formula  case  functional  remark  result
PF2* on Ni/Si-terminated NiSi(111)  -  rev-vdW-DF2  -  q_Bader(ads) -0.64 e; work function change upon adsorption at one adsorbate per 1.16 nm² 0.05 eV; harmonic ν_max of the adsorbate 778 1/cm
Mo(110) with adsorbed SiHF  -  rev-vdW-DF2  -  q_Bader(ads) -0.47 e; work function change upon adsorption at one adsorbate per 1.12 nm² 0.28 eV; harmonic ν_max of the adsorbate 1541 1/cm
SiF4 on the Ru(0001) surface covered by one monolayer of H occupying fcc threefold hollows  molecular adsorption, coverage 0.99 nm⁻²  r2SCAN+rVV10  -  total Bader charge summed over the adsorbate atoms, net of nuclear charge -0.03 e; ΔWF on adsorption -0.03 eV
PH3 on the hydroxylated (-111) facet of monoclinic-phase HfO2 bearing both terminal (2.3 nm⁻²) and bridging (2.3 nm⁻²) OH  molecular adsorption, coverage 0.76 nm⁻²  r2SCAN+rVV10  -  total Bader charge summed over the adsorbate atoms, net of nuclear charge 0.07 e; vacuum level shift ΔE_vac due to adsorption -0.34 eV
octafluorocyclobutane adsorbed on amorphous SiO2 with 4.1 OH per nm²  coverage 0.69 per nm², intact  r2SCAN+rVV10  one small patch, and a learned potential made the glass; the surface is metastable, as it has a lower form  total Bader charge summed over the adsorbate atoms, net of nuclear charge -0.03 e; vacuum level shift ΔE_vac due to adsorption -0.03 eV
SiHCH3 on Si-terminated RhSi(011) (MnP prototype, axes b < a < c)  -  rev-vdW-DF2  -  q_Bader(ads) 0.51 e; work function change upon adsorption at one adsorbate per 1.58 nm² -0.21 eV; harmonic ν_max of the adsorbate 3013 1/cm
NH adsorbed on the Si-terminated C54 TiSi2(111) surface  -  rev-vdW-DF2  -  q_Bader(ads) -1.49 e; work function change upon adsorption at one adsorbate per 1.36 nm² -0.25 eV; harmonic ν_max of the adsorbate 3425 1/cm
NiHCl* on Al/Ni-terminated NiAl(110)  -  rev-vdW-DF2  -  q_Bader(ads) -1.14 e; work function change upon adsorption at one adsorbate per 0.94 nm² 0.20 eV; harmonic ν_max of the adsorbate 1383 1/cm
Pt(CH3C(O)CHC(CH2)O) adsorbed on Pt(111)  -  rev-vdW-DF2  -  q_Bader(ads) 0.13 e; work function change upon adsorption at one adsorbate per 1.29 nm² -0.90 eV; harmonic ν_max of the adsorbate 3070 1/cm
GaCl3 on mono-Cl-terminated Si(100)-(2×1), both dimer atoms carrying one Cl each  molecular adsorption, coverage 0.85 nm⁻²  r2SCAN+rVV10  -  total Bader charge summed over the adsorbate atoms, net of nuclear charge -0.03 e; vacuum level shift ΔE_vac due to adsorption 0.45 eV
bare m-ZrO2(001) with adsorbed SiH4  molecular adsorption, coverage 0.93 nm⁻²  r2SCAN+rVV10  the surface is metastable, as it has a lower form; at best metastable, as a reacted form is lower in r2SCAN+rVV10; a bond of the surface opens  total Bader charge summed over the adsorbate atoms, net of nuclear charge 0.22 e; vacuum level shift ΔE_vac due to adsorption -0.03 eV
Si2H6/Cu(111), clean surface  molecular adsorption, coverage 1.14 nm⁻²  r2SCAN+rVV10  partly dissociated, with a bond stretched by over 18%; at best metastable, as a reacted form is lower in r2SCAN+rVV10; some Bader basins are ill defined  total Bader charge summed over the adsorbate atoms, net of nuclear charge -0.04 e